Al-terminated B32 LiAl(111) with a flat, clean surface, cut with its top layer 0.92 Å above the next (Li) layer, primitive surface cell / r2SCAN + Boltzmann transport (remark: this method missed its lab check on pure metals) / diffuseness 1 - p of electron scattering (share of drift momentum lost, 0 if specular): 0.755 / added resistivity times thickness per surface of a thick film: 57.25 μΩ cm nm / diffuseness 1 - p of electron scattering (share of drift momentum lost, 0 if specular) (before relaxation): 0.758 / added resistivity times thickness per surface of a thick film (if it were fully diffuse): 75.81 μΩ cm nm
Al-terminated θ-CuAl2(100) under a thin melt-quenched TiN layer, average over 2 samples of a layer with 43 atoms/nm², first interlayer spacing 1.09 Å as cut, measured to the next (Al) layer, 115 Å² surface supercell / r2SCAN + Boltzmann transport (remark: this method missed its lab check on pure metals; a learned potential made the layer; the bare face reconstructs in this cell; so thin a layer can crystallize, which makes the result depend on the cell) / diffuseness 1 - p of electron scattering (share of drift momentum lost, 0 if specular): 0.833 / added resistivity times thickness per surface of a thick film (averaged over current directions): 12.16 μΩ cm nm / added resistivity times thickness per surface of a thick film (current along [001]): 10.67 μΩ cm nm / added resistivity times thickness per surface of a thick film (current along [010]): 13.65 μΩ cm nm
Al/Nb-terminated A15 Nb3Al(100) with a flat, clean surface, smallest surface unit cell / LAK + Boltzmann transport (remark: the same calculation in r2SCAN missed its lab check on pure metals) / diffuseness 1 - p of electron scattering (share of drift momentum lost, 0 if specular): 0.420 / added resistivity times thickness per surface of a thick film (averaged over current directions): 4.70 μΩ cm nm / added resistivity times thickness per surface of a thick film (current along the less resistive of two perpendicular surface axes): 4.68 μΩ cm nm / added resistivity times thickness per surface of a thick film (current along the more resistive of two perpendicular surface axes): 4.72 μΩ cm nm / diffuseness 1 - p of electron scattering (share of drift momentum lost, 0 if specular) (before relaxation): 0.435 / added resistivity times thickness per surface of a thick film (if it were fully diffuse): 11.17 μΩ cm nm
Ni-terminated δ-Ni2Si(001) with a flat, clean surface, (Si) subsurface layer 0.38 Å below the top layer as cut, p(1×1) cell / LAK + Boltzmann transport (remark: the same calculation in r2SCAN missed its lab check on pure metals) / diffuseness 1 - p of electron scattering (share of drift momentum lost, 0 if specular): 0.235 / added resistivity times thickness per surface of a thick film (averaged over current directions): 4.33 μΩ cm nm / added resistivity times thickness per surface of a thick film (current along [010]): 5.62 μΩ cm nm / added resistivity times thickness per surface of a thick film (current along [100]): 3.04 μΩ cm nm / diffuseness 1 - p of electron scattering (share of drift momentum lost, 0 if specular) (before relaxation): 0.231 / added resistivity times thickness per surface of a thick film (if it were fully diffuse): 18.38 μΩ cm nm
Al3Li(111) (L1_2, Cu3Au prototype) with one Cl* adsorbate per cell, lateral cell area of 111 Å² / PBEsol + Boltzmann transport (remark: the same calculation in r2SCAN missed its lab check on pure metals) / diffuseness 1 - p of electron scattering (share of drift momentum lost, 0 if specular): 0.702 / added resistivity times thickness per surface of a thick film: 9.92 μΩ cm nm / diffuse-scattering cross-section per defect: 1.8 Å² / rise in resistivity times thickness over the clean surface's, scaled to one defect per nm²: 0.25 μΩ cm nm
(110) face of CsCl-type RuSi with an isolated H adatom in each surface cell, lateral cell area of 96 Å² / r2SCAN + Boltzmann transport (remark: this method missed its lab check on pure metals; a wider cell would probably scatter more) / diffuseness 1 - p of electron scattering (share of drift momentum lost, 0 if specular): 0.296 / added resistivity times thickness per surface of a thick film (averaged over current directions): 9.72 μΩ cm nm / added resistivity times thickness per surface of a thick film (current along [001]): 5.75 μΩ cm nm / added resistivity times thickness per surface of a thick film (current along [1-10]): 13.84 μΩ cm nm / diffuse-scattering cross-section per defect: 2.1 Å² / rise in resistivity times thickness over the clean surface's, scaled to one defect per nm²: 0.70 μΩ cm nm
rough fcc Ir(100) surface with 0.25 monolayer of self-adatoms randomly distributed over lattice sites, arithmetic mean, n = 2 samples, simulation cell 118 Å² in area / r2SCAN + Boltzmann transport (remark: this method missed its lab check) / diffuseness 1 - p of electron scattering (share of drift momentum lost, 0 if specular): 0.714 / added resistivity times thickness per surface of a thick film: 5.29 μΩ cm nm
bcc W(110) under a thin melt-quenched Ta layer, layer of 28 atoms per nm², mean of 2 samples, 114 Å² surface cell / r2SCAN + Boltzmann transport (remark: this method missed its lab check; a learned potential made the layer; so thin a layer can crystallize, which makes the result depend on the cell; the samples are probably one ordered structure) / diffuseness 1 - p of electron scattering (share of drift momentum lost, 0 if specular): 0.022 / added resistivity times thickness per surface of a thick film (averaged over current directions): 0.31 μΩ cm nm / added resistivity times thickness per surface of a thick film (current along [001]): 0.22 μΩ cm nm / added resistivity times thickness per surface of a thick film (current along [1-10]): 0.40 μΩ cm nm
atomically smooth, adsorbate-free RhAl(110) with the CsCl structure, lateral cell area of 100 Å² / r2SCAN + Boltzmann transport (remark: this method missed its lab check on pure metals) / diffuseness 1 - p of electron scattering (share of drift momentum lost, 0 if specular): 0.102 / added resistivity times thickness per surface of a thick film (averaged over current directions): 2.90 μΩ cm nm / added resistivity times thickness per surface of a thick film (current along [001]): 1.69 μΩ cm nm / added resistivity times thickness per surface of a thick film (current along [1-10]): 4.17 μΩ cm nm / diffuseness 1 - p of electron scattering (share of drift momentum lost, 0 if specular) (before relaxation): 0.098 / added resistivity times thickness per surface of a thick film (if it were fully diffuse): 28.30 μΩ cm nm
fcc Cu(100) with one adsorbed Cl atom per cell, 102 Å² surface cell / LAK + Boltzmann transport (remark: the same calculation in r2SCAN missed its lab check) / diffuseness 1 - p of electron scattering (share of drift momentum lost, 0 if specular): 0.185 / added resistivity times thickness per surface of a thick film: 2.12 μΩ cm nm / diffuse-scattering cross-section per defect: 18.2 Å² / rise in resistivity times thickness over the clean surface's, scaled to one defect per nm²: 2.08 μΩ cm nm
Cu-terminated θ-CuAl2(211) with a flat, clean surface, (Al) subsurface layer 0.21 Å below the top layer as cut, p(1×1) cell / LAK + Boltzmann transport (remark: the same calculation in r2SCAN missed its lab check on pure metals) / diffuseness 1 - p of electron scattering (share of drift momentum lost, 0 if specular): 0.869 / added resistivity times thickness per surface of a thick film (averaged over current directions): 12.85 μΩ cm nm / added resistivity times thickness per surface of a thick film (current along [1-1-1]): 12.78 μΩ cm nm / added resistivity times thickness per surface of a thick film (current perpendicular to [1-1-1]): 12.91 μΩ cm nm / diffuseness 1 - p of electron scattering (share of drift momentum lost, 0 if specular) (before relaxation): 0.824 / added resistivity times thickness per surface of a thick film (if it were fully diffuse): 14.79 μΩ cm nm
fluorite AuAl2(110) with a flat, clean surface, lateral cell area of 153 Å² / r2SCAN + Boltzmann transport (remark: this method missed its lab check on pure metals; the bare face reconstructs in this cell) / diffuseness 1 - p of electron scattering (share of drift momentum lost, 0 if specular): 0.285 / added resistivity times thickness per surface of a thick film (averaged over current directions): 5.06 μΩ cm nm / added resistivity times thickness per surface of a thick film (current along [1-10]): 3.41 μΩ cm nm / added resistivity times thickness per surface of a thick film (current along [001]): 6.65 μΩ cm nm / diffuseness 1 - p of electron scattering (share of drift momentum lost, 0 if specular) (before relaxation): 0.224 / added resistivity times thickness per surface of a thick film (if it were fully diffuse): 17.76 μΩ cm nm